Calculated properties

Q: What does r2SCAN meta-GGA give for the Cd2Hg3S3Se2(010) surface (Imm2) (film thickness 8.5 Å)?
A: The ionisation energy is 5.8 eV.